First-principles data

tetragonal niobium (Nb) in I4/mmm, W_Nb defect, +1.5% biaxial strain in the (001) plane, 1/32 doping by PBEsol → density of electronic states g(E) within roughly 0.4 eV on either side of the Fermi level 1.298 states/eV per atom
hexagonal S4TaW in P-6m2, V_S^{0} defect (next to 3 W), 24-atom host supercell by optB88-vdW → density of electronic states g(E) within roughly 0.4 eV on either side of the Fermi level 0.419 states/eV per atom
orthorhombic Ir2Si2TaZr in Pmn2_1, Ir_Zr^{0} defect, 24-atom host supercell by r2SCAN → density of electronic states g(E) within roughly 0.4 eV on either side of the Fermi level 0.430 states/eV per atom
monoclinic AlCu3 in P2_1/m, Zn_Al defect, 12.5% Zn doping by PBEsol → density of electronic states g(E) within roughly 0.4 eV on either side of the Fermi level 0.285 states/eV per atom